Calculated properties

rev-vdW-DF2 gives NEt3 adsorbed on bare W(110) (coverage 0.88 per nm², intact) (remark: the same calculation in r2SCAN+rVV10 missed its lab check) an E_ad (negative values indicate attraction to the surface) of -1.14 eV.
transition-state theory on optB88-vdW//r²SCAN+rVV10 gives the reaction [C6H17N2Si]* + Mo(PhEt)2 → [C6H17N2Si]Mo(PhEt)* + PhEt (Mo(PhEt)2 = bis(ethylbenzene)molybdenum) at a full inhibitor layer of bis(dimethylamino)dimethylsilane (bound by SiMe2(NMe2)2 → SiC6H17N2* + ½ H2; 2.0 per nm²) on Mo (110), bare (1.54 nm² surface unit cell, gas-phase pressure of 10 Pa) (remark: not checked against measurements; a structure isn't fully relaxed; an unconfirmed saddle; with estimated vibrations) a log10 of the net turnover frequency in s⁻¹ at 150 °C, neglecting competing reactions of -25.4, a log10 of the net turnover frequency in s⁻¹ at 250 °C, neglecting competing reactions of -20.3 and a log10 of the net turnover frequency in s⁻¹ at 350 °C, neglecting competing reactions of -16.8.